Computed values

MgBaNa2PNO8 [P3, trigonal], +1.2% [11-20] uniaxial strain by DFT (PBE) -> E_strain 0.498 meV/atom, stress along the uniaxial loading direction (positive for tension) 1.264 GPa
antiperovskite RhFe3N, (001) plane strained biaxially by -0.5% by MACE-MPA-0 (machine-learned potential) -> E_strain 0.452 meV/atom, mean in-plane normal stress in the tension-positive convention -1.267 GPa